| compound | symmetry | functional | reflectance (λ = 450 nm) [%] | reflectance (λ = 550 nm) [%] | reflectance (λ = 633 nm) [%] | reflectance (λ = 650 nm) [%] |
|---|---|---|---|---|---|---|
| CaBi | P6_3/mmc | r²SCAN+rVV10 | 42 | 35 | 49 | 49 |
| LaCuAgSi2 | I-4m2 | r²SCAN | 48 | 46 | 45 | 45 |
| WNiPt3 | C2/c | r²SCAN | 65 | 63 | 62 | 62 |
| La6Ni2Al | Immm | r²SCAN | 56 | 60 | 61 | 61 |